Computed values

With SOGGA, we obtain for a (100)-oriented surface of O₄TiW (P2₁2₁2, #18) (thickness t = 7.0 Å) (remark: doubtful: the average over energy may be far from the value at the Fermi level itself, and can even change the other way) a density of states within about 0.2 eV of the Fermi level of 0.563 states/eV per atom.
Calculations on the (100) surface of ZrPd6Au2 (C2/m) (16.8 Å film) with hybrid DFT (HSE06) yield a density of states within about 0.2 eV of the Fermi level of 0.270 states/eV per atom.
With DFT (r2SCAN), we obtain for Pb substituting for Au in TiAu4 (C2/m) (1 in 24) a lattice constant a of 9.215 Å, a lattice constant b of 4.090 Å, a lattice constant c of 6.501 Å, a mean distance from the doped site to its 12 nearest neighbours of 2.976 Å and a change in volume per atom of 2.075 %.
With DFT (r2SCAN), we obtain for a (001)-oriented surface of Br₃HgRb (C2/m, #12) (thickness t = 20.4 Å) an ionization energy of 6.62 eV.
Calculations on an isolated sheet of Pt₂S₃Se (Cm, #8) (2 layers thick) with HSE06+D3 yield a mean distance to the nearest neighbour of 2.387 Å, a height between the outermost atoms of 7.897 Å and a mean spacing of the layers of 5.295 Å.
With hybrid DFT (HSE06), we obtain for a V_H× center (4-fold site) in CsH₃Na₂ (Immm, #71) (30-atom supercell, referenced to the pure elements) (remark: doubtful: it includes the strain energy of another functional's geometry) a defect formation energy of 1.00 eV.
With mBEEF, we obtain for HKS (R3m, #160) a calculated smallest direct gap of 4.236 eV.
Calculations on PdPtGe2S8 (C2/m) with rev-vdW-DF2 yield an energy of mixing from PdGeS4 and PtGeS4 in the P2/m structure of -0.076 meV/atom.
With hybrid DFT (HSE06), we obtain for the (11-20) surface of AlNbC2 (R-3m) (6.2 Å film) a calculated smallest direct gap of 0.837 eV.
Calculations on S substituting for O (6-fold site) in Li7TaO6 (R3) (1 in 24) with HSE12+SOC yield a calculated widest gap near the Fermi level of 5.544 eV and a calculated gap between filled and empty levels of 5.544 eV.
Calculations on a Fe_Bi center in BiO₆Sr₃ (R3̄, #148) (on 1 of 4 sublattice sites) with DFT (r2SCAN) yield a lattice constant a of 6.061 Å, a lattice constant c of 14.89 Å, a mean distance from the doped site to its 6 nearest neighbours of 1.829 Å and a change in volume per atom of -3.914 %.
Calculations on BaIrO₆Sb (P312, #149) with vdW-DF-cx yield a net moment of 0.22 μB/atom.